DFT results

According to GGA-PBE, a (100)-oriented surface of La2 Sb1 [I4/mmm] (thickness t = 4.7 Å) has a specific surface energy of 0.78 J m-2. At the PBEsol+D3(BJ) level, the (110) surface of fluorite-type Al2Cu [Fm-3m] (6.1 Å film) (remark: doubtful: it includes the strain energy of another functional's geometry) shows a specific surface energy of 1.89 J m-2. At the PBE+D3(BJ) level, an As-on-Se substitution (next to 3 Hf) in Hf1 Se4 Ta1 [P-6m2] (site fraction 1/16) shows a ΔE_sub of 2.08 eV. At the HSE06@PBE level, GeBiSbTe4 [R3m] shows a computed max. energy gap near EF of 0.622 eV and a computed ε(lowest unoccupied) − ε(highest occupied) of 0.622 eV. As measured, GeBiSbTe4 (trigonal, R-3m) has a band gap of 0.2 eV. At the optB88-vdW level, Hf1 N3 Ti1 V1 [Imm2] shows a density of states within about 0.2 eV of the Fermi energy of 0.516 states/eV per atom, a near-EF spin polarization of 16.00 % and a maximum local spin moment of 1.141 μB. According to HSE06@PBE, an ultrathin sheet of Mo1 S2 Te2 W1 [Cm] (2-layer) has an IP of 5.10 eV. At the SevenNet-l3i5 (machine-learned potential) level, SnSiGe2O8 [P2] shows a S-wave velocity of the polycrystalline material of 4.308 km/s and an elastic Debye temperature θD of 668.5 K. According to r²SCAN+rVV10, a neutral Th-on-Na antisite defect in F6 Na2 Th1 [P-62m] (27-site supercell) has a total spin magnetic moment of the cell of 3 μB and a maximum local spin moment of 0.497 μB. According to LDA, Si4 Ta1 Zr3 [Pm] has an atomic volume of 16.4 Å^3/atom. According to GGA-PBEsol, a (001)-oriented surface of Fe2 Mg1 O3 [I4/mmm] (thickness t = 12.9 Å) has a specific surface energy of 1.03 J m-2. According to GGA-PBE, a (110)-oriented surface of galena (lead sulfide) [Fm-3m] (thickness t = 10.6 Å) has a specific surface energy of 0.46 J m-2. At the PET-OMat-S+D3(BJ) (machine-learned potential) level, Bi1 Sb1 Se3 [R3m] shows an E_f of -0.34 eV/atom. According to GGA-PBEsol, Ti2Al3Si [Pm] has an atomic volume of 15.2 Å^3/atom. At the GGA-PBEsol level, a (101)-oriented surface of Cu2 Ge1 Se4 [I-42m] (thickness t = 9.5 Å) shows an average nearest-neighbor distance of 2.314 angstrom, a film thickness t from the outermost nuclear positions of 8.564 angstrom and a smallest interatomic separation of 2.261 angstrom. According to r²SCAN, a (010)-oriented surface of Al1 In2 N4 Sc1 [Cm] (thickness t = 3.4 Å) has an electron affinity χ of 2.82 eV. According to PBE+D3, a neutral Li-on-Si antisite defect (next to 3 Li and 4 Si) in Li2 Si3 Zn1 [Cm] (24-site supercell) has a density of states within about 0.4 eV of the Fermi energy of 0.225 states/eV per atom. According to PBE+D3(BJ), BiSb3O4Br4 [I4mm] has a ρ_calc of 6.590 g/cc, an average nearest-neighbor distance of 2.530 angstrom, a lattice constant a of 5.427 angstrom, a c-axis length of 16.39 angstrom, a mean bond length at the Bi site for 4-fold coordination of 2.399 angstrom and a mean bond length at the Sb site for 4-fold coordination of 2.245 angstrom. At the r²SCAN+D3(BJ) level, Br1 Mo1 Te4 [P-1] shows an atomic volume of 30.4 Å^3/atom. According to GGA-PBE, As2 Mn1 O8 Sn1 [C2/m] has a magnetic moment of 0.42 μB per atom. According to LDA, a (010)-oriented surface of ordered Mo0.5W0.5Si2 [Cmmm] (thickness t = 11.7 Å) has a computed E_gap of 0.00 eV. According to vdW-DF-cx, a Ni-on-Ag substitution in Ag2 Li1 [P-3m1] (site fraction 1/18) (remark: doubtful: it includes the strain energy of another functional's geometry) has a ΔE_sub of 0.93 eV. At the LDA level, a (110)-oriented surface of S4 Sn1 Zr1 [Imma] (thickness t = 10.2 Å) shows an electron affinity χ of 5.25 eV. According to GGA-PBEsol, Hf2GeSiO8 [I-4] has a lattice constant a of 4.779 angstrom, a c-axis length of 10.40 angstrom, a ρ_calc of 8.185 g/cc, an average nearest-neighbor distance of 1.786 angstrom and a mean bond length at the Hf site for 4-fold coordination of 2.118 angstrom. According to MS2, a (101)-oriented surface of face-centered tetragonal indium (thickness t = 16.6 Å) has a density of states within about 0.2 eV of the Fermi energy of 0.495 states/eV per atom. At the PBE+D3(BJ) level, CuGaBr4 [C2/m] shows an E_f of -0.73 eV/atom. According to LDA, the (0001) surface of Ni3Sn [P63/mmc] (4.2 Å film) has a work function φ of 4.95 eV. According to PBE+D3(BJ), a sheet of W3ReS6Se2 [Cm] (1 layer) has a cleaving energy of 0.61 J m-2. At the r²SCAN level, the (110) surface of NbO [Pm-3m] (9.9 Å film) shows a work function φ of 3.07 eV. At the GGA-PBE level, a Cd-on-Ga substitution (next to 3 As and 1 P) in CuPt-ordered GaP0.5As0.5 (site fraction 1/14) shows a ΔE_sub of 1.37 eV. According to GGA-PBEsol, NiAgIn [P3m1] has a bulk modulus of 128 GPa. At the MACE-MPA-0 (machine-learned potential) level, a neutral Nb vacancy in C2 Nb1 Ti1 [R-3m] (28-atom supercell, referenced to the pure elements) shows an E_form of 5.96 eV. At the HSE06@PBE level, a (001)-oriented surface of B1 lithium chloride (thickness t = 15.4 Å) shows an IP of 8.02 eV.